Nb substituting for Ni in amorphous Ni₅₅W₄₅, averaged over sites by DFT-r2SCAN (remark: not checked against measurements; a learned potential made the glass; only 1 site gave a value; sites were chosen for an easy hop of the host's atom) -> barrier to jump into a neighbouring Ni vacancy 0.08 eV